DFT results

formula; space group; system; functional; result
In2BaSb4(001) surface; Pnma, #62; -; r2SCAN+rVV10; surface energy γ 0.5 J/m2
Ag5YSr2S6; C2/m, #12; -; r2SCAN meta-GGA; cell volume per atom 22 Å³/atom
Cu2HgSnSe2S2; C2; -; r2SCAN+rVV10; "elongation of the equilibrium crystal shape 1; degree of flatness of the equilibrium particle shape 1.178; dominant facet family's share of the equilibrium crystal shape (ECS) area 21 %; area-weighted mean surface energy from the Wulff construction 0.53 J/m2; formation energy of a 5 nm nanoparticle -0.258 eV per atom; equilibrium crystal shape (ECS) sphericity Ψ 0.95"
Cu4HfTe4; P-43m; -; r2SCAN+rVV10; heat of formation -0.3 eV per atom
AlTa2O6; P42/mnm; -; r2SCAN meta-GGA; magnetic moment per atom 0.0 μB per atom
Bi2SrO4(100) surface; C2/m, #12; -; band alignment in G0W0 (on r2SCAN's bands); "quasiparticle ionisation energy (IE) from G_0W_0 5.80 eV; electron affinity χ at the G_0W_0 level 1.61 eV"
AlBi7Si8O28; C2, #5; -; r2SCANh; magnetic moment per atom 0.0 μB per atom
Zn8Ir3; C2/m, #12; neutral zinc vacancy, Zn-rich regime; r2SCAN meta-GGA; E_f 0.7 eV
Na2Rh12Ge7; P-6; -; r2SCAN meta-GGA; bulk elastic modulus 166 GPa
Al2Ag2TeSe3; C2, #5; -; the study of doping limits (r2SCAN+rVV10, against HSE06's band edges); "upper limit of the Fermi level under n-type doping, measured down from the CBM 0.91 eV; p-type doping limit above the VBM 0.08 eV"
Sc7CoCl12; R-3, #148; -; r2SCAN+rVV10; "shear modulus μ 22 GPa; modulus of elasticity 53 GPa"
V2InO5; Cmcm, #63; -; HSE06 hybrid DFT; calculated bandgap energy 0.0 eV
NaCl-type dysprosium monophosphide; -; -; DFT (PBEsol); "shear modulus μ 64 GPa; modulus of elasticity 156 GPa"
ScPtP; Pnma; -; r2SCAN meta-GGA; magnetic moment per atom 0.0 μB per atom
WFe2Ba3O9; P63mc, #186; -; r2SCAN meta-GGA; magnetic moment per atom 0.0 μB per atom
V8GaMg7O16; P-1, #2; -; r2SCAN meta-GGA; "highest magnetic moment on any atom 2.07 μ_B; magnetisation μ0M 0.00 T; absolute spin polarisation at the Fermi level 0.00 %; energetic preference for ferromagnetism over the lowest-lying alternative ordering -246 meV per magnetic atom"